DFT results

formula  space group  case  method  remark  result
interstitial Bi in amorphous Ru80P20  -  initially placed in the largest voids and relaxed, averaged over sites  RPBE on r2SCAN geometries  the same calculation in r2SCAN missed its lab check; a learned potential made the glass; other atoms move most in some hops; single hops understate the barrier to diffusion  min Em (single hop) 2.00 eV
hafnium zirconate (HfZrO4)  Pc  Si replacing Hf neighboring N replacing O (Si_Hf–N_O), polar orthorhombic phase, Hf and Zr in alternate (001) planes, charge 0, spin 1/2, on the O site with 2 Hf and 1 Zr at a mean 2.11 Å, about C1 symmetry, nucleus: Hf with 6 O at 2.10 to 2.22 Å and 1 N at 2.25 Å, 2.25 Å from the atom with the most spin  HSE06  this charge is never the stable one; the isotropic part lacks core polarization  isotropic component of the ¹⁷⁷Hf hyperfine tensor -21.0 MHz; axial part (A∥ − A_iso)/2 of the ¹⁷⁷Hf hyperfine tensor -0.69 MHz
amorphous mixed oxide of indium, gallium and zinc in the atomic proportions 1:4:1  -  O atom (bonded to 3 In and 1 Ga; 3.71 Å from the defect) at an O vacancy holding one H (charge +1; as H on metal; the missing O was bonded to 1 In, 2 Ga and 1 Zn; nearest metals Ga at 1.8 Å, In at 2.3 Å, Ga at 2.8 Å, Zn at 2.9 Å and Zn at 3.2 Å)  r²SCAN  not checked against measurements; a learned potential made the glass; without the cell's charged background, about 0.2 eV higher per unit of positive charge; with the core hole its sign may differ  O 1s binding energy shift without final-state effects, relative to the O average in the defect-free film -0.22 eV; O 1s binding energy shift in the initial-state approximation, relative to the same atom without the defect -0.19 eV
copper (Cu)  Fm-3m  decohesion at a (111) layer of aluminum atoms substituting for copper, 18.09 Al atoms/nm² (1 per primitive in-plane cell), charge-neutral supercell, cleaved between atomic layers 2.06 Å apart  RPBE on rescaled r2SCAN geometries  the same calculation in r2SCAN missed its lab check  change in relaxed cleavage energy per aluminum atom (energy of segregation from the crystal to the cleaved surface, negative means embrittlement) -0.11 eV; relative change in relaxed work of separation with respect to the pure crystal -13.8 %
RhSi  Pnma  C trapped at a vacancy of Si, C next to 5 Rh  r²SCAN  -  energy quantum of the softest of the three localised carbon vibrations with the host held fixed 36 meV; ħω_2 of C in the frozen host (ω1 ≤ ω2 ≤ ω3) 40 meV; energy of the highest of the three local vibrational modes of C in a frozen host lattice 51 meV
niobium interstitial in hydrogenated SiCN glass, 39 at.% hydrogen  -  q = +2 e, Fermi level in mid-gap, arithmetic mean over the global-minimum sites of the cells  r2SCAN+rVV10 on r2SCAN geometries  not checked against measurements; the glass is a bond-switching model; the glass settled further in some cells  insertion energy relative to bulk Nb 3.85 eV; insertion energy relative to an isolated Nb atom -2.91 eV
deposition of MoSi2(s) from Mo(CO)6(g) and 4 Si2Cl6(g), releasing 6 SiCl4(g) and 6 CO(g)  -  -  ωB97M-V with measured sublimation enthalpies and rev-vdW-DF2's formation energy of the solid  this method missed its lab check  ΔH_rxn(298 K) -0.08 eV
amorphous Ga-Zn oxide (Ga:Zn = 1:2)  -  O atom (bonded to 1 Ga and 3 Zn at 1.87 to 2.12 Å), defect-free, quenched sample 4  r²SCAN  such values missed their lab check; a learned potential made the glass; the sign means little, as η is near 1  C_Q (e²qQ/h) of ¹⁷O 5.29 MHz; asymmetry parameter of the nuclear quadrupole interaction 0.90
SiH2Cl2 adsorption complex on clean Re(0001)  -  associative (non-dissociative) adsorption at 0.95 nm⁻²  r2SCAN+rVV10  partly dissociated, with a bond stretched by over 18%; at best metastable, as a reacted form is lower in r2SCAN+rVV10  Bader charge on the adsorbate (net, positive for electron loss) -0.43 e; work function shift upon adsorption -0.03 eV
the aqueous cleavage of the Si-O bond of Si(C3H7)(OH)2-OSiH3 (a cluster model of a low-k film or a silane's monolayer) by water (helped by H3PO4)  -  3 further explicit waters, etchant at 1 mol/L, associative path  ωB97M-V/C-PCM//B3LYP-D4  this method missed its lab check  Gibbs free energy of the product complex relative to the separated reactants at 25 °C 28.9 kJ mol⁻¹
Al(CH3)2(Cp)* ⟶ Al(CH3)2* + (Cp)* on Al/Co-terminated CoAl (110)  -  -  harmonic transition-state theory on rev-vdW-DF2  this method missed its lab check on barriers; an adsorbate's ring lies on the surface, and has nearly left its metal; a lower path, on which other bonds change too, may exist; further bonds break past the saddle  lg(k_fwd/s⁻¹) at 200 °C 11.0; lg(k_fwd/s⁻¹) at 300 °C 11.3; lg(k_fwd/s⁻¹) at 400 °C 11.5
wurtzite AlN doped with O (6.25% of anion sites), charge-compensated by cation vacancies (2.08% of cation sites)  -  (0001) film at +1% biaxial strain, Al47N45O3 cell, lowest unconstrained path found for polarization reversal in 48 formula units  PBEsol  not checked against measurements  ferroelectric switching energy barrier 77.2 meV per formula unit
otherwise hydrogen-covered silicon (111) face  -  band of the bend of SiH bonded to three Si (2 modes per cell) at the reacting site after the step Si2H6(g) → Si2H5* + H* (at two neighbouring top atoms (bare Si and bare Si)), A_cell = 1.2 nm²  PBEsol  not checked against measurements; the product may have lower forms; rough, from few k-points  per-cell infrared absorption intensity summed over x and y in the surface plane 650 km/mol
reaction HfH(cyclo[CCHCHCHCH])CpCl* → HfH(cyclo[CCHCHCHCH])Cl* + (Cp)* on Hf/N-terminated HfN(100)  -  -  harmonic transition-state theory on optB88-vdW//rev-vdW-DF2  the same calculation in rev-vdW-DF2 missed its lab check on barriers; the barrier may be far too high, as the path may not begin at the reactant's lowest pose; the saddle is mainly another motion than the bond's breaking  lg(k_fwd/s⁻¹) at 200 °C 3.5; lg(k_fwd/s⁻¹) at 300 °C 5.1; lg(k_fwd/s⁻¹) at 400 °C 6.2; log10 of the backward rate constant in site⁻¹ s⁻¹ at 300 °C and unit coverages 3.8
single Bi atom adsorbed at a close-packed step of Rh(100)  -  -  transition-state theory on RPBE with PBEsol's prefactor  the same calculation in r2SCAN+rVV10 missed its lab check on barriers  hop frequency per pathway for crossing the descending step at 25 °C 4.9e-07 s⁻¹; hop frequency per pathway for crossing the descending step at 100 °C 0.0026 s⁻¹; hop frequency per pathway for crossing the descending step at 250 °C 48 s⁻¹; hop frequency per pathway for crossing the descending step at 400 °C 11000 s⁻¹
amorphous In-Zn oxide (In:Zn = 5:1)  -  In atom (with a share of the trapped electrons; neighbours O at 2.09, 2.19, 2.27 and 2.56 Å; nearest metal In at 3.20 Å; 1.71 Å from the defect) at an O vacancy with one H 3.4 Å away (charge -1; as H on metal; the missing O was bonded to 3 In and 1 Zn; the metals nearest to the vacant site are In at 1.7 Å, In at 2.0 Å, In at 2.4 Å, In at 2.5 Å and Zn at 3.7 Å)  LAK on r2SCAN geometries  such values missed their lab check, which had only other elements; a learned potential made the glass; the structure isn't a minimum in HSE06; it may ionize in a larger cell; metals trap two of the electrons, and in HSE06 such forms are almost never as stable as charge +1  C_Q(¹¹⁵In) -277 MHz; asymmetry parameter of the nuclear quadrupole interaction 0.82
vitreous ZnSnO3  -  reaction Sn-O + HF → Sn-F + H-O of one molecule with one Sn-O bond, attack at Sn in 6-fold O coordination, breaking a typical 2.08 Å bond to O, which has 2 Zn and 2 Sn nearest neighbors and bond angles of 100°, 102° and 129° with that bond  r2SCAN+rVV10  a learned potential made the glass; other bonds change too; the molecule falls apart with no barrier; the attacked bond doesn't fully break; includes a lasting rearrangement of the glass  ZPVE contribution to the reaction energy ΔEr (w.r.t. the gas-phase reactant and guest-free glass) 0.12 eV
IrSi  Pnma  interstitial Au  optB86b-vdW on r2SCAN geometries  not checked against measurements; it pushes an atom of Ir off its site  heat of solution of Au from bulk gold 2.51 eV
tetragonal P42/nmc phase of ZrO2 with 3.12% of the O sublattice left vacant without charge compensation  -  in its most stable orientation for a coherent match to the (001) plane of the polar polymorph under 0% biaxial strain, Zr32O62 supercell  HSE06 on r2SCAN+rVV10 geometries  the same calculation in r2SCAN+rVV10 missed its lab check  energy referenced to the polar Pca21 film 29.9 meV per formula unit
ZnSe (F-43m) with In on 1.56% of the Zn sites (3.4×10²⁰ cm⁻³)  -  periodic array of neutral dopants, at the undoped r2SCAN lattice, no spin-orbit coupling  LAK on r2SCAN geometries  not checked against measurements; its carriers are neither clearly free nor bound  mean energy of the majority-spin In s level in the conduction band (above the valence band edge) 2.72 eV; bottom of the majority-spin In s level in the conduction band (above the valence band edge) 2.60 eV; top of the majority-spin In s level in the conduction band (above the valence band edge) 2.79 eV; filling of the majority-spin In s level in the conduction band 68 %; share on In of the majority-spin In s level in the conduction band 35 %
clean α-Al2O3(0001) surface  -  O atom (in C11H10Co2O5; bonded to C; one of 5 alike) of the adsorbed product of the step CCTBA → CO* + C11H10Co2O5* (CCTBA dissociates at its Co-C bond), at a coverage of 0.73/nm²  r2SCAN ΔSCF on r2SCAN+rVV10 geometries  not checked against measurements; the product may have lower forms; less sure, as electrons probably drifted into a level that the hole pulls down  core-level O 1s binding-energy shift (relative to O bonded to C in gaseous CCTBA) -1.24 eV; final-state (screening) part of the O 1s shift (relative to O bonded to C in gaseous CCTBA) -0.96 eV
TS of the silylation CoCl2(g) + SiH2Cl2(g) → Co(SiHCl2)Cl(g) + HCl(g)  -  2S+1 = 4  ωB97X-D3(BJ)  -  magnitude of the imaginary vibrational frequency 43 cm^-1; length of the extra cobalt-chlorine bond connecting the two reaction partners 2.31 angstrom; Mayer bond index of the additional Co–Cl bond joining the two reactants 0.55; Hirshfeld partial charge summed over the first reactant's atoms 0.04 e; net unpaired spin population on the atoms from the first reactant 2.85
gas-phase ion-pair formation e⁻ + CoCp(SMe2) → Co(SMe2)⁺ + Cp⁻ + e⁻  -  -  r2SCAN-D4//ωB97X-D3(BJ)  not checked against measurements  thermochemical threshold at 0 K 7.97 eV
4H-carborundum  -  H in an interstitial position neighboring Sc replacing Si (H_i–Sc_Si), at the k site of the Si sublattice, magnetization 1 μB (charge state -1) and 0 μB (charge state -2), metastable geometry in charge state -1  DD-r2SCAN  one charge is never the lowest (negative U)  (2-/-) CTL above the VBM 1.45 eV; (2-/-) CTL below the CBM 2.06 eV